According to DFT-r2SCAN, FeRh5Al6 (Immm) has a nearest neighbours (Fe–Al) of 2.50 Å and a nearest neighbours (Rh–Al) of 2.54 Å.